mBEEF predicts that a (100)-oriented In3B2PAs4 surface [Imm2, orthorhombic] (5.7 Å thick film) (remark: doubtful) has a work function of 4.87 eV.

WC gives a (100)-oriented Al2MoTi surface [Imm2, orthorhombic] (12.2 Å thick film) a work function of 3.75 eV.

HSEsol+SOC predicts that a (110)-oriented film of Sc3BC3 (ca. 12 Å thick, in the ordered crystal's own setting, outermost Sc sites occupied by Zr) has a work function of 3.54 eV.

r²SCAN predicts that the (100) surface of CoAu2Zn5 [I4/mmm] (5.9 Å film) has a work function of 4.59 eV.

BLYP predicts that a (110)-oriented PdRhFe surface [P4/nmm, tetragonal] (3.8 Å thick film) has a work function of 4.30 eV.

PBEsol predicts that the (110) surface of TiTa2Ru5Al2 [P4/mmm] (8.7 Å film) has a work function of 4.75 eV.

HSE06 gives the (010) surface of Hf3Pd2NiGaAl2 [Amm2] (12.2 Å film) a work function of 4.12 eV.

r2SCAN+SOC gives a (11-20)-oriented W2C surface [P-31m, trigonal] (7.8 Å thick film) a work function of 3.95 eV. In experiments on W2C (phase not stated), the work function is 4.58 eV (Richardson value, A = 190 A/cm2K2, thermionic emission).

LDA predicts that the (100) surface of MnB [Cmcm] (8.7 Å film) has a work function of 4.66 eV.

r²SCAN gives a (0001)-oriented film of PdPt2Ca4 (ca. 8 Å thick, in the ordered crystal's own setting, outermost Ca sites occupied by Mg) a work function of 3.55 eV.

r²SCAN gives a (110)-oriented Ni3CoFe surface [I4mm, tetragonal] (5.2 Å thick film) a work function of 4.67 eV.

r2SCAN+D3(BJ)-ATM gives the (001) surface of Sb3Te2Se2 [C2/m] (14.3 Å film) a work function of 4.11 eV.

HSE06 gives a (0001) film of MgGa2 (about 10 Å thick, with Sn for the outermost Ga) a work function of 4.57 eV.

WC predicts that a (110)-oriented ZnAuPd2 surface [Fm-3m, cubic] (8.8 Å thick film) has a work function of 4.98 eV.

r²SCAN gives a (10-10)-oriented AlGa2Zr6 surface [P-62m, hexagonal] (13.0 Å thick film) a work function of 3.66 eV.

HSE06 predicts that a (11-20)-oriented ScYSe2 surface [R3m, rhombohedral] (7.6 Å thick film) has a work function of 3.08 eV.

WC predicts that a (001)-oriented MoSi2-type Al2Os surface (8.3 Å thick film) has a work function of 3.15 eV.

r2SCAN+D3(BJ) predicts that a (101)-oriented PbYb surface [P4/mmm, tetragonal] (5.5 Å thick film) has a work function of 3.43 eV.

HSE12 gives the (100) surface of CaAu4Cd2 [I4/mmm] (7.1 Å film) (remark: doubtful) a work function of 4.24 eV.

r²SCAN gives the neutral point defect v_{Ta} in a sheet of Ta3CSe3 (28-atom host supercell) (remark: doubtful) a work function of 5.07 eV.

LDA predicts that a (10-10)-oriented film of Sn4AuCo (parent-cubic {211} orientation, thickness of about 8 Å, with replacement of the outermost tin by antimony) (remark: doubtful: a label or description may not fit the structure that was computed) has a work function of 4.52 eV.

HSE06 predicts that the (100) surface of MnCo4Ni4 [I4/mmm] (14.8 Å film) has a work function of 3.94 eV.

PBEsol gives a (110)-oriented film of RuY2Ca (ca. 10 Å thick, in the ordered crystal's own setting, outermost Ca sites occupied by Sr) a work function of 2.97 eV.

r2SCAN+SOC gives a (100)-oriented PtRh2Ru surface [I-4m2, tetragonal] (5.7 Å thick film) a work function of 5.05 eV.